DFT results

Q: What does SevenNet-0 (machine-learned potential) give for AlGa$_{3}$Se$_{2}$S$_{2}$Te$_{2}$ (P1)?
A: The enthalpy of formation is -0.64 eV atom⁻¹.

Task: estimate the vdW-DF result for a free-standing 2D crystal of Zr$_{3}$S$_{2}$Se$_{4}$ (C2/m) (thickness 1 layer) (remark: doubtful).
Answer: electron band mass 0.43 m₀

Q: What does DFT-HSE06 give for an O$_{\mathrm{N}}$ center (site 1 of 6) in Sc$_{4}$InAlN$_{6}$ (P3m1) (1 in every 24 substituted)?
A: The theoretical energy gap between occupied and unoccupied states is 0.000 eV.

Task: estimate the DFT-PBEsol result for chalcopyrite zinc germanium arsenide.
Answer: modulus of rigidity (Hill average) 39.95 GPa, Young's modulus E in the Hill approximation 100.3 GPa, second-order elastic constant C$_{11}$ 104.7 GPa, second-order elastic constant C$_{12}$ 50.22 GPa, second-order elastic constant C$_{13}$ 50.40 GPa and second-order elastic constant C$_{33}$ 104.5 GPa